DFT results

[PET-OMAD-S (machine-learned potential)] monoclinic LaNaSe4Sr2 (P2/m, no. 10): average volume per atom = 28.8 Å³ per atom
[PBEsol] Sc3AlN4 (C2/m), +1.5% biaxial strain in the (001) plane, other dimensions held: total energy per atom referenced to zero strain = 7.379 meV atom⁻¹, average in-plane stress (tensile positive) = 7.606 GPa
[PET-OMat-S (machine-learned potential)] W2Rh3Zn (P4/mmm) (remark: without LO-TO splitting): highest phonon wavenumber at q = 0 (without LO–TO splitting) = 223 cm^-1
[optB88-vdW] orthorhombic AgBiBr3Cl3Fr2 (Fmm2, no. 42): hole effective mass m_h* harmonically averaged over directions = 0.394 m0
[LDA] cubic perovskite cesium magnesium chloride: enthalpy of formation = -2.19 eV/atom
[r2SCAN] Zr2PdSb3 (P-4m2): enthalpy of formation = -0.67 eV/atom
[PET-OMAD-S (machine-learned potential)] MgLaRh4 (F-43m): incompressibility = 150 GPa
[PBEsol] rhombohedral zinc metasilicate (ZnSiO3) (R3c, no. 161): static k value = 24.3
[HSE06] orthorhombic SiZn3 (Cmmm, no. 65): computed VBM–CBM gap = 0.00 eV
[r2SCAN] monoclinic CsI2RbS6 (Pm, no. 6): computed smallest direct gap = 1.124 eV
[PET-OMat-S (machine-learned potential)] orthorhombic Rh2W (Immm, no. 71): minimum optical phonon frequency ω_min at the Γ point (imaginary modes negative) = 103.2 cm^-1
[revM06] orthorhombic Br3CsK2 (Immm, no. 71), under 6 GPa: computed smallest direct gap = 7.276 eV
[PET-OMat-S+D3(BJ) (machine-learned potential)] tetragonal Mg2N4SiSn (I-42m, no. 121): enthalpy of formation = -0.88 eV/atom
[MS1] trigonal CdCsLiS2 (P3m1, no. 156): average volume per atom = 26.7 Å³ per atom
[r2SCAN+D3(BJ)] tetragonal H4PtSr2 (I4/mmm, no. 139): enthalpy of formation = -0.73 eV/atom
[HSE06] rhombohedral Hg4Se2Te3Zn (R3m, no. 160): enthalpy of formation = -0.34 eV/atom